## HfZr3Se4Te4, two-dimensional (2D) nanosheet
SevenNet-0 (machine-learned potential) results
remark: doubtful: the cell and its end members may not have kept one structure
energy of mixing from HfSeTe and ZrSeTe as such sheets: -0.153 meV/atom